Calculated properties

Calculations on TaCu in P-6m2 with r2SCAN+D3(BJ)-ATM yield a resistivity times mean free path, ρλ (in the basal plane) of 9.645 10⁻¹⁶ Ω m² and a resistivity times mean free path, ρλ (along c) of 10.24 10⁻¹⁶ Ω m².

Calculations on Sc3InAlN5 in I4mm with DFT (PBEsol) yield a formation energy of -1.37 eV per atom.

Calculations on FeNiPd7 in Fmm2 with DFT (r2SCAN) yield a volume of 14.2 Å³ per atom.

With DFT (PBEsol), we obtain for ZrRu2Si in Fm-3m (at 3 GPa) a volume of 14.3 Å³ per atom.